At the HSE06 level, a Ga dangling bond (backed by two Sb and one O) with added H near the interface of Al2O3 on Ga-terminated GaSb(001) (d = 0.0 Å into GaSb, measured from interface 1 (Al2O3 on the upper, cation-terminated (001) face of GaSb)) (remark: one site in one model; a lower structure may be missing; not checked against measurements) shows a binding energy (positive if bound) relative to interstitial H 7.5 Å into the GaSb (Fermi level at the VBM of GaSb) of 1.28 eV, a binding energy (positive if bound) relative to interstitial H 7.5 Å into the GaSb (Fermi level at mid-gap of GaSb) of 1.81 eV and a binding energy (positive if bound) relative to interstitial H 7.5 Å into the GaSb (Fermi level at the CBM of GaSb) of 1.43 eV.